First-principles data

1. bare Si(100), with buckled dimers (p(2×2)), reaction SiCl3* → SiCl2* + Cl* (further dissociation; following Si2Cl6 → SiCl3* + SiCl3*; the grafted Si is bonded to one Si of the surface; SiCl3 = trichlorosilyl), 1.18 nm² cell: transition-state theory on RPBE//r²SCAN+rVV10 (remark: not checked against measurements; the path was followed in a higher electronic state) log10 of the rate constant of crossing the barrier in s⁻¹ (100 °C) 3.5, log10 of the rate constant of crossing the barrier in s⁻¹ (200 °C) 5.5, log10 of the rate constant of crossing the barrier in s⁻¹ (300 °C) 6.9, log10 of the rate constant of crossing the barrier in s⁻¹ (400 °C) 7.9
2. hydroxylated α-cristobalite SiO2(101) (single silanols, 4.9 OH/nm²), reaction O-AlMe(OiPr)* + NH3 → O-AlMe(NH2)* + iPrOH (co-reactant's ligand exchange; following O-H* + AlMe2(OiPr) → O-AlMe(OiPr)* + CH4; the grafted Al is bonded to one O and one OH of the surface), lateral cell size 1.63 nm²: transition-state theory on RPBE//r²SCAN+rVV10 (remark: r2SCAN+rVV10 missed its lab check on barriers) log10 of the rate constant of crossing the barrier in s⁻¹ (from the adsorbed state, 300 °C) 5.3, log10 of the rate constant of crossing the barrier in s⁻¹ (from the adsorbed state, 400 °C) 6.3